Computed values

1. TiNi3Al4 [I4/mmm], (100) surface, 3.9 Å film: r²SCAN mean distance to the closest neighbouring atom 2.427 angstrom, slab thickness between the outermost nuclei 2.825 angstrom, shortest nearest-neighbor distance 2.408 angstrom